When Ru6IrAg (P4/mmm) is calculated with r2SCAN+rVV10, the N(E) within ~0.4 eV of E_F is 1.114 states/eV per atom.
We ran r2SCAN+rVV10 on Hf2Co2In (P4/mbm, #127) and found that its volume is 16 Å3/atom.
We ran SG4 on Va(In)[0] (site 6 of 6) in In6P3As2Sb (P1, #1) (36-site supercell) and found that its calculated electronic gap between occupied and empty levels is 0.000 eV.
We ran DFT (LDA) on Mg(Zn)[0] (site 1 of 4) in Mg2CdZn4O7 (R3m, #160) (42-atom cell, chemical potentials of the pure elements) (remark: doubtful: it includes the strain energy of another functional's geometry) and found that its defect formation energy is -2.6 eV.
We ran DFT-HSE06 on a (0001)-oriented surface of Pd3NiSb8 (R-3, #148) (7.4 Å thick) and found that its N(E) within ~0.2 eV of E_F is 0.592 states/eV per atom.
We ran DFT-HSE06 on the (010) surface of La6C2N (C2/m) (5.5 Å film) (remark: doubtful: it includes the strain energy of another functional's geometry) and found that its specific surface energy is 0.9 J/m².
We ran DFT-PBEsol on Cu(Cd) (site 6 of 7) in Cd7S2Te5 (R3m, #160) (site fraction 1/21) (remark: doubtful: it relaxed to a cell whose proportions differ from the given one's by over 8%) and found that its net spin magnetisation per cell is 0.373 Bohr magnetons and its maximum local spin moment is 0.069 Bohr magnetons.
We ran r2SCAN+rVV10 on an atomically thin sheet of CoTeMoO6 (P21212, #18) (1 layer thick) (remark: not the ground state) and found that its hole eff. mass (directional harmonic avg.) is 5.857 m₀ and its maximum local spin moment is 2.644 Bohr magnetons.
When In(i)[0] in ordered In0.125Ga0.625Al0.25N (P-42m, #111) (32-atom cell, chemical potentials of the pure elements) is calculated with DFT-r2SCAN, the defect formation energy is 10.3 eV.
We ran r2SCAN+SOC on ScAgZn2 (Fm-3m) and found that its N(E) within ~0.4 eV of E_F is 0.355 states/eV per atom.
When the (001) surface of Pd6Al5 (Immm) (19.3 Å film) is calculated with DFT-HSE06, the N(E) within ~0.2 eV of E_F is 0.311 states/eV per atom.
When a (001) film of MoIrAl (about 11 Å thick ({10-10} on the underlying hexagonal axes), with Ru for the outermost Al) is calculated with DFT-PBEsol, the N(E) within ~0.2 eV of E_F is 1.124 states/eV per atom, the spin polarization ratio near the Fermi energy is 1.59 % and the maximum local spin moment is 0.522 Bohr magnetons.
When Ag(Ge)[0] in Ag2GeTe3 (Cm, #8) (30-atom cell, chemical potentials of the pure elements) is calculated with DFT-r2SCAN (remark: doubtful: it includes the strain energy of another functional's geometry), the defect formation energy is 0.6 eV.
When Sb2SnTe4Se (P1) is calculated with MS-B86bl, the m_e* is 0.56 m₀.
When a (010) film of Au3In5Sn (about 14 Å thick ({110} on the underlying cubic axes), with Ag for the outermost In) is calculated with DFT-PBEsol, the mean nearest-neighbour (NN) spacing is 2.762 Å, the thickness t measured between outermost atomic centres is 11.46 Å and the distance from a substituent to the closest unsubstituted atom of the slab is 2.739 Å.
We ran PET-OMat-S+D3(BJ) (machine-learned potential) on Ba2LiAgHfS5 (P-1, #2) and found that its volume is 23 Å3/atom.